Computed values

Compound	Case	Method	Result
gaseous Sb(OH)3	-	PBE0-D3(BJ)	shortest centre–ligand Sb–O bond length 1.947 Å; longest antimony-oxygen distance from centre to ligand 1.962 Å; IAO net atomic charge on the central antimony atom 1.48 e; Bader charge of the central Sb atom 1.92 e
gaseous Sb(OMe)3⁺	doublet, cation of: trimethoxoantimony	ωB97X-D3(BJ)	center-to-ligand d_min(Sb–O) 1.883 Å; largest Sb–O separation between centre and ligand 2.264 Å; θ_min(O–Sb–O) 86 deg; ∠(O–Sb–O)_max 97 deg
gaseous Sb(OSiMe3)3	-	PBE0-D3(BJ)	shortest centre–ligand Sb–O bond length 1.930 Å; longest antimony-oxygen distance from centre to ligand 1.942 Å; IAO net atomic charge on the central antimony atom 1.49 e; Bader charge of the central Sb atom 1.97 e